crystal & case & theory & remark & shortest Ni–O interatomic distance involving the solute [Å] & shortest Ni–Al interatomic distance involving the solute [Å] & shortest Ni–Ru interatomic distance involving the solute [Å] & Hirshfeld-projected local moment on the Ni impurity atom [μ_B] & nickel solute atomic volume from Voronoi analysis [Å^3] \\
\hline
Ni at the coincidence-lattice interface between Ru(0001) and Al-terminated α-Al$_{2}$O$_{3}$(0001) & site of lowest segregation energy, one solute atom per 0.76 nm², near-coincidence match of 3:1 surface cells, in-plane rotation 30°, misfit accommodated by straining Al$_{2}$O$_{3}$ -1.6% and -1.6% & r²SCAN & an idealized interface, with no sites tried inside the Al2O3 & 2.47 & 2.49 & 2.53 & 0.24 & 13.2 \\